We ran r2SCAN+rVV10 on the reaction Si-CH3 + H2S → Si-SH + CH4 of one molecule with one Si-CH3 bond in organosilica glass (SiCOH) with Si:CH3 = 3:2 (model composition Si27C18O45H54) (product geometry after breaking one typical 1.84 Å bond that joined the target Si (neighbors: 3 O, 1 C) to the leaving C (neighbors: 3 H, 1 Si, angles to this bond 111°, 111° and 111°)) (remark: the glass is a bond-switching model) and found that its distance between the attacked Si and the S of the molecule is 2.12 Å.